DFT (LDA) run on O4Sn3Zn (C2/m) finished: CBM effective mass = 0.31 mₑ